Computed values

Formula  Space group  Case  Theory  Computed band gap [eV]  experiment
PbSeO3  P21/m  sheet, 1 layer  LDA  3.58  bulk PbSeO3 (P21/m): band gap 3.17 eV
B₂NP  R3m  -  HSE06  1.28  -
HfSiO₄  I4₁/amd  (110) surface, 9.3-Å-thick slab  HSE06  6.11  bulk HfSiO4 (amorphous): band gap 6.0 eV
R8 Si  -  -  LDA  0.00  Si (diamond, Fd-3m): band gap 1.11 eV (298 K)